Computed values

At the phonons alone in r2SCAN, at 300 K level, rhombohedral NiZnAl4 (#166) (spin-orbit: if heavy) shows a resistivity due to phonon scattering at 300 K, calculated with the r2SCAN functional and any correction for spin-orbit interaction of 7.97 uOhm cm and a r2SCAN electron mean free path at 300 K, including any spin-orbit correction of 14.8 nm.

According to the Boltzmann equation for a metal (on r2SCAN's electron-phonon coupling, with PBEsol's spin-orbit correction), trigonal ScTe2 (#164) (spin-orbit: if heavy) has a resistivity due to phonon scattering at 300 K, calculated with the r2SCAN functional and any correction for spin-orbit interaction of 49.37 uOhm cm, an electrical resistivity due to phonon scattering at 300 K along the least resistive direction of 39.63 uOhm cm, a ratio of the largest to the smallest principal resistivity of 2.45, a r2SCAN electron mean free path at 300 K, including any spin-orbit correction of 4.3 nm, a Drude momentum relaxation time of electrons at 300 K in r2SCAN, with any spin-orbit coupling correction included of 7.8 fs and a r2SCAN resistivity of a square wire of width 8 nm at 300 K, including any spin-orbit correction of 58.0 uOhm cm.

At the the Boltzmann equation for a metal (on r2SCAN's electron-phonon coupling, with PBEsol's spin-orbit correction) level, rhombohedral Sc4As3Te (#166) (spin-orbit: if heavy) shows a resistivity due to phonon scattering at 300 K, calculated with the r2SCAN functional and any correction for spin-orbit interaction of 29.62 uOhm cm, a phonon-limited resistivity at 300 K along the most conductive direction (r2SCAN, with any spin-orbit correction) of 20.18 uOhm cm, a resistivity along the most resistive direction divided by that along the least resistive (r²SCAN, any spin-orbit correction included) of 22.88, a r2SCAN electron mean free path at 300 K, including any spin-orbit correction of 10.4 nm, a Drude momentum relaxation time of electrons at 300 K in r2SCAN, with any spin-orbit coupling correction included of 24.2 fs and a r2SCAN resistivity of a square wire of width 8 nm at 300 K, including any spin-orbit correction of 37.9 uOhm cm.

At the the Boltzmann equation for a metal (on r2SCAN's electron-phonon coupling, with PBEsol's spin-orbit correction) level, cubic Pt2Al (#225) (spin-orbit: if heavy) shows a resistivity due to phonon scattering at 300 K, calculated with the r2SCAN functional and any correction for spin-orbit interaction of 3.43 uOhm cm, a phonon-limited resistivity at 300 K along the most conductive direction (r2SCAN, with any spin-orbit correction) of 3.43 uOhm cm, a resistivity along the most resistive direction divided by that along the least resistive (r²SCAN, any spin-orbit correction included) of 1.00, a r2SCAN electron mean free path at 300 K, including any spin-orbit correction of 32.5 nm, an electron mean free time in the Drude model at 300 K of 26.1 fs and a r2SCAN resistivity of a square wire of width 8 nm at 300 K, including any spin-orbit correction of 16.0 uOhm cm.

At the phonons alone in r2SCAN, at 300 K level, TiGeAs (P4/nmm) (spin-orbit: if heavy) shows a resistivity due to phonon scattering at 300 K, calculated with the r2SCAN functional and any correction for spin-orbit interaction of 23.65 uOhm cm and a r2SCAN electron mean free path at 300 K, including any spin-orbit correction of 7.6 nm.

According to phonons alone in r2SCAN, at 300 K, orthorhombic Ti3AlN (#63) (spin-orbit: if heavy) has a resistivity due to phonon scattering at 300 K, calculated with the r2SCAN functional and any correction for spin-orbit interaction of 30.16 uOhm cm and a r2SCAN electron mean free path at 300 K, including any spin-orbit correction of 5.0 nm.

At the phonons alone in r2SCAN, at 300 K level, epsilon-dititanium nitride (#136) (spin-orbit: if heavy) shows a resistivity due to phonon scattering at 300 K, calculated with the r2SCAN functional and any correction for spin-orbit interaction of 23.13 uOhm cm and a r2SCAN electron mean free path at 300 K, including any spin-orbit correction of 5.9 nm.

According to the Boltzmann equation for a metal (on r2SCAN's electron-phonon coupling, with PBEsol's spin-orbit correction), monoclinic Sc5As2Te4 (#10) (spin-orbit: if heavy) has a resistivity due to phonon scattering at 300 K, calculated with the r2SCAN functional and any correction for spin-orbit interaction of 37.86 uOhm cm, an electrical resistivity due to phonon scattering at 300 K along the least resistive direction of 25.19 uOhm cm, a ratio of the largest to the smallest principal resistivity of 7.91, a r2SCAN electron mean free path at 300 K, including any spin-orbit correction of 11.2 nm, a Drude momentum relaxation time of electrons at 300 K in r2SCAN, with any spin-orbit coupling correction included of 25.9 fs and a r2SCAN resistivity of a square wire of width 8 nm at 300 K, including any spin-orbit correction of 44.0 uOhm cm.

According to phonons alone in r2SCAN, at 300 K, orthorhombic Ni3Ge (#59) (spin-orbit: if heavy) has a resistivity due to phonon scattering at 300 K, calculated with the r2SCAN functional and any correction for spin-orbit interaction of 9.24 uOhm cm and a r2SCAN electron mean free path at 300 K, including any spin-orbit correction of 10.9 nm.

At the phonons alone in r2SCAN, at 300 K level, ZrTiB4 (P6/mmm) (spin-orbit: if heavy) shows a resistivity due to phonon scattering at 300 K, calculated with the r2SCAN functional and any correction for spin-orbit interaction of 5.89 uOhm cm and a r2SCAN electron mean free path at 300 K, including any spin-orbit correction of 42.1 nm.

According to the Boltzmann equation for a metal (on r2SCAN's electron-phonon coupling, with PBEsol's spin-orbit correction), rhombohedral Sc2AsTe (#166) (spin-orbit: if heavy) has a resistivity due to phonon scattering at 300 K, calculated with the r2SCAN functional and any correction for spin-orbit interaction of 28.32 uOhm cm, an electrical resistivity due to phonon scattering at 300 K along the least resistive direction of 19.39 uOhm cm, a ratio of the largest to the smallest principal resistivity of 18.51, a r2SCAN electron mean free path at 300 K, including any spin-orbit correction of 7.1 nm, a Drude momentum relaxation time of electrons at 300 K in r2SCAN, with any spin-orbit coupling correction included of 16.3 fs and a r2SCAN resistivity of a square wire of width 8 nm at 300 K, including any spin-orbit correction of 29.9 uOhm cm.

According to the Boltzmann equation for a metal (on r2SCAN's electron-phonon coupling, with PBEsol's spin-orbit correction), rhombohedral Pt6AsTe3 (#160) (spin-orbit: if heavy) has a resistivity due to phonon scattering at 300 K, calculated with the r2SCAN functional and any correction for spin-orbit interaction of 26.49 uOhm cm, a phonon-limited resistivity at 300 K along the most conductive direction (r2SCAN, with any spin-orbit correction) of 19.20 uOhm cm, a resistivity along the most resistive direction divided by that along the least resistive (r²SCAN, any spin-orbit correction included) of 5.72, a r2SCAN electron mean free path at 300 K, including any spin-orbit correction of 8.2 nm, a Drude momentum relaxation time of electrons at 300 K in r2SCAN, with any spin-orbit coupling correction included of 13.5 fs and a r2SCAN resistivity of a square wire of width 8 nm at 300 K, including any spin-orbit correction of 33.4 uOhm cm.

At the phonons alone in r2SCAN, at 300 K level, cubic Sc3GaO (#221) (spin-orbit: if heavy) shows a resistivity due to phonon scattering at 300 K, calculated with the r2SCAN functional and any correction for spin-orbit interaction of 32.49 uOhm cm and a r2SCAN electron mean free path at 300 K, including any spin-orbit correction of 4.6 nm.

According to the Boltzmann equation for a metal (on r2SCAN's electron-phonon coupling, with PBEsol's spin-orbit correction), rhombohedral Li2Y2MgHfZr2N7 (#160) (spin-orbit: if heavy) has a resistivity due to phonon scattering at 300 K, calculated with the r2SCAN functional and any correction for spin-orbit interaction of 52.07 uOhm cm, an electrical resistivity due to phonon scattering at 300 K along the least resistive direction of 34.86 uOhm cm, a ratio of the largest to the smallest principal resistivity of 117.05, a r2SCAN electron mean free path at 300 K, including any spin-orbit correction of 6.5 nm, a Drude momentum relaxation time of electrons at 300 K in r2SCAN, with any spin-orbit coupling correction included of 10.9 fs and a r2SCAN resistivity of a square wire of width 8 nm at 300 K, including any spin-orbit correction of 53.2 uOhm cm.

According to phonons alone in r2SCAN, at 300 K, orthorhombic Y3Ga2Ge2 (#71) (spin-orbit: if heavy) has a resistivity due to phonon scattering at 300 K, calculated with the r2SCAN functional and any correction for spin-orbit interaction of 48.60 uOhm cm and a r2SCAN electron mean free path at 300 K, including any spin-orbit correction of 4.2 nm.

According to phonons alone in r2SCAN, at 300 K, rhombohedral Mg3In2B2 (#166) (spin-orbit: if heavy) has a resistivity due to phonon scattering at 300 K, calculated with the r2SCAN functional and any correction for spin-orbit interaction of 11.02 uOhm cm and a r2SCAN electron mean free path at 300 K, including any spin-orbit correction of 11.7 nm.